Simulation summary

Crystal; Symmetry; Functional; Remark; E_form [eV per atom]
BaTiTe3; P63/mmc; PW91; doubtful: it includes the strain energy of another functional's geometry; -1.09